{"formula": "SrNi4Cu8", "sg": "I4/mmm", "xc": "DFT-PBEsol", "density of states N(E) averaged over approximately E_F ± 0.4 eV [states/eV per atom]": 0.633, "shear modulus (VRH average) [GPa]": 55.81, "E_Hill [GPa]": 147.1, "elastic constant C11 [GPa]": 246.0, "elastic constant C12 [GPa]": 49.84, "elastic constant C13 [GPa]": 91.90}
{"formula": "TiPd2", "sg": "I4/mmm", "case": "Au substituting for Ti, 20% Au", "xc": "DFT-PBEsol", "density of states N(E) averaged over approximately E_F ± 0.4 eV [states/eV per atom]": 0.636}
{"formula": "Ti4CrCN4", "sg": "R-3m", "case": "neutral N-site vacancy (V_N) (next to 3 Cr and 3 Ti), 40-site supercell", "xc": "DFT-PBEsol", "density of states N(E) averaged over approximately E_F ± 0.4 eV [states/eV per atom]": 0.412, "spin polarization around the Fermi energy [%]": 2.15, "net magnetic moment of the simulation cell (spin only) [Bohr magnetons]": 6.059, "maximum local spin moment [Bohr magnetons]": 1.915}
{"formula": "Ti2IrAl3", "sg": "P63/mmc", "case": "neutral Ir-on-Ti antisite, 36-atom cell", "xc": "DFT-r2SCAN", "density of states N(E) averaged over approximately E_F ± 0.4 eV [states/eV per atom]": 0.668, "spin polarization around the Fermi energy [%]": 9.85, "net magnetic moment of the simulation cell (spin only) [Bohr magnetons]": 5.914, "maximum local spin moment [Bohr magnetons]": 0.783}
{"formula": "Ba2ScIrO6", "sg": "Fm-3m", "case": "S replacing O (S_O), 1/18 substitution", "xc": "DFT-PBEsol", "remark": "doubtful: the cell isn't fully relaxed", "density of states N(E) averaged over approximately E_F ± 0.4 eV [states/eV per atom]": 0.458, "spin polarization around the Fermi energy [%]": -11.92, "net magnetic moment of the simulation cell (spin only) [Bohr magnetons]": 2.332, "maximum local spin moment [Bohr magnetons]": 0.690}
{"formula": "Hf2Ge", "sg": "I4/mcm", "xc": "DFT-PBEsol", "density of states N(E) averaged over approximately E_F ± 0.4 eV [states/eV per atom]": 0.445}
{"formula": "ordered Nb2In0.5Ga0.5C", "sg": "P-6m2", "case": "neutral C-site vacancy (V_C), 32-site supercell", "xc": "HSE12s", "density of states N(E) averaged over approximately E_F ± 0.4 eV [states/eV per atom]": 0.388}
{"formula": "Pd2In3", "sg": "P-3m1", "case": "Ag replacing In (Ag_In) (11-fold site), 1/27 substitution", "xc": "DFT-PBEsol", "density of states N(E) averaged over approximately E_F ± 0.4 eV [states/eV per atom]": 0.270}
{"formula": "Sr3Ca2Sb3", "sg": "P6_3/mcm", "case": "Ba replacing Ca (Ba_Ca), 1/8 substitution", "xc": "sX-LDA", "density of states N(E) averaged over approximately E_F ± 0.4 eV [states/eV per atom]": 0.300}
{"formula": "TaMo4Si3", "sg": "C2/c", "case": "neutral Si-site vacancy (V_Si) (next to 8 Mo and 2 Ta), 32-site supercell", "xc": "DFT-r2SCAN", "density of states N(E) averaged over approximately E_F ± 0.4 eV [states/eV per atom]": 0.592}
{"formula": "titanium monosulfide", "sg": "P6_3/mmc", "case": "vanadium replacing Ti, 1/18 substitution", "xc": "MS-PBEl", "density of states N(E) averaged over approximately E_F ± 0.4 eV [states/eV per atom]": 0.591}
{"formula": "Zr5NiSb3", "sg": "P63/mcm", "case": "Co substituting for Ni, 1 in 4", "xc": "DFT-PBEsol", "density of states N(E) averaged over approximately E_F ± 0.4 eV [states/eV per atom]": 0.681}
{"formula": "La5YAs6", "sg": "C2/m", "case": "neutral As-site vacancy (V_As) (site 2 of 2), 36-site supercell", "xc": "DFT-HSE06", "density of states N(E) averaged over approximately E_F ± 0.4 eV [states/eV per atom]": 0.214}
{"formula": "Ta4C2SbAs", "sg": "P-6m2", "case": "Ge substituting for As, 1 in 4", "xc": "DFT-PBEsol", "density of states N(E) averaged over approximately E_F ± 0.4 eV [states/eV per atom]": 0.374}
{"formula": "NiAuIn4", "sg": "P4/mmm", "case": "neutral H interstitial (H_i), 24-site supercell", "xc": "DFT-PBEsol", "density of states N(E) averaged over approximately E_F ± 0.4 eV [states/eV per atom]": 0.361}
{"formula": "Ti5Se8", "sg": "C2/m", "case": "neutral Ti-site vacancy (V_Ti) (site 2 of 3), 26-site supercell", "xc": "GFN1-xTB (tight binding)", "remark": "doubtful: it relaxed to a cell whose proportions differ from the given one's by over 8%", "density of states N(E) averaged over approximately E_F ± 0.4 eV [states/eV per atom]": 2.157}
{"formula": "MoCu3Se4", "sg": "P-43m", "xc": "DFT (LDA)", "density of states N(E) averaged over approximately E_F ± 0.4 eV [states/eV per atom]": 0.772}
{"formula": "Ta4NiAl", "sg": "P4/mcc", "case": "Sn replacing Al (Sn_Al), 1/4 substitution", "xc": "r²SCAN-L", "density of states N(E) averaged over approximately E_F ± 0.4 eV [states/eV per atom]": 0.722}
{"formula": "HfNbSn2S8", "case": "neutral Hf-on-Sn antisite (site 1 of 2) in a sheet, 36-atom cell", "xc": "DFT-PBEsol", "density of states N(E) averaged over approximately E_F ± 0.4 eV [states/eV per atom]": 0.260}
{"formula": "ZrTiZnGa", "sg": "I-4m2", "case": "Li substituting for Ga, 12.5% Li", "xc": "DFT-PBEsol", "density of states N(E) averaged over approximately E_F ± 0.4 eV [states/eV per atom]": 0.789}
{"formula": "VZn3Ga3", "sg": "R-3m", "case": "Ni replacing Zn (Ni_Zn), 1/12 substitution", "xc": "DFT-HSE06", "density of states N(E) averaged over approximately E_F ± 0.4 eV [states/eV per atom]": 0.201}
{"formula": "Pt2SSe2Te", "sg": "Pm", "case": "neutral Se vacancy (site 4 of 4), 24-atom cell", "xc": "rVV10", "density of states N(E) averaged over approximately E_F ± 0.4 eV [states/eV per atom]": 0.378}
{"formula": "V4ZnGeC2", "sg": "P-6m2", "case": "N replacing C (N_C), 1/8 substitution", "xc": "rVV10", "density of states N(E) averaged over approximately E_F ± 0.4 eV [states/eV per atom]": 0.674}
{"formula": "Ba7LaBi2Se4", "sg": "P1", "case": "long dopant–dopant distance", "xc": "DFT-HSE06", "density of states N(E) averaged over approximately E_F ± 0.4 eV [states/eV per atom]": 0.575}